DFT results

At the DFT-PBEsol level, HfPtCuIn (F-43m, no. 216) shows an enthalpy of formation of -0.6 eV per atom.

At the SevenNet-l3i5 (machine-learned potential) level, Fe9Se7S (F-43m, no. 216) shows an enthalpy of formation of -0.2 eV per atom.